First-principles data

GGA-PBEsol run on Pt4GeSi3 in R3m, No. 160 finished: E_form = -0.5 eV/atom
HSE run on tetragonal ZrO2, (001) plane strained biaxially by -1.5% finished: computed energy band gap = 5.8 eV; vs observed: unstrained ZrO2 (tetragonal, P42/nmc): band gap 5.8 eV